Simulation summary

the hafnium niobium germanide Hf16Nb17Ge15 (Cm) was studied in r2SCAN, where its magnetic moment equals 0.00 μ_B/atom. NiThS2 (P21/c) was studied in r2SCANh, where its magnetic moment equals 0.00 μ_B/atom. the indium niobium oxide InNbO3 (R3m) was studied in r2SCAN+rVV10, where its magnetic moment equals 0.00 μ_B/atom. Within r2SCAN, Co2TaGa (Fm-3m) is found to have a magnetic moment of 0.50 μ_B/atom. the barium indium aluminum oxide Ba2InAlO5 (P-6m2) was studied in HSE06, where its magnetic moment equals 0.00 μ_B/atom. Ta4Ti8Sc4Zn7MgO40 (P2) was studied in r2SCAN, where its magnetic moment equals 0.00 μ_B/atom. Bi2Sn2O7 (Cc) was studied in r2SCAN, where its magnetic moment equals 0.00 μ_B/atom. Aurivillius-phase W2Bi2O9 (Pbcn) was studied in HSE06, where its magnetic moment equals 0.00 μ_B/atom. the rubidium tin molybdenum selenide RbSn30MoSe32 (P1) was studied in r2SCAN+rVV10 (remark: the magnetic order is undecided), where its magnetic moment equals 0.05 μ_B/atom. Within r2SCANh, the potassium copper gallium sulfide K2CuGaS3 (C2/m) is found to have a magnetic moment of 0.00 μ_B/atom. Zn8Ge3SiO16 (P2) was studied in r2SCAN, where its magnetic moment equals 0.00 μ_B/atom. Within r2SCAN+rVV10, the hafnium telluride HfTe8 (R-3) is found to have a magnetic moment of 0.00 μ_B/atom. Tl2GeO3 (Cmc2_1) was studied in r2SCAN, where its magnetic moment equals 0.00 μ_B/atom. Within r2SCAN, intermetallic VRu6Ir2 (Cmcm) is found to have a magnetic moment of 0.00 μ_B/atom. Within r2SCAN+rVV10, the indium gallium nitride In3GaN4 (Cm) is found to have a magnetic moment of 0.00 μ_B/atom. the tungsten platinum carbide W3Pt2C2 (P6_3/mmc) was studied in r2SCAN, where its magnetic moment equals 0.00 μ_B/atom.